Simulation summary

(0001) surface of β-Si3N4 covered with NH2 (6.0 nm⁻²) and NH (6.0 nm⁻²), reaction N-SiH3* + N2H4 → N-SiH2(NHNH2)* + H2 (co-reactant's ligand exchange; following N-H* + SiH3(NiPr2) → N-SiH3* + HNiPr2; the grafted Si is bonded to one NH of the surface), computational cell spanning 1.50 nm^2; r2SCAN+rVV10 (remark: the saddle covers only a later part of the step); TS bond length of the new Si-N bond 1.77 angstrom; TS bond length of the new H-N bond 1.02 angstrom; H···H distance at the TS (bond formation) 1.16 angstrom; transition-state N-H bond length, shorter of the two bonds broken 1.18 angstrom; transition-state N-H bond length, longer of the two bonds broken 3.80 angstrom; saddle-point distance R(Si···H) of the bond broken in the reaction 1.75 angstrom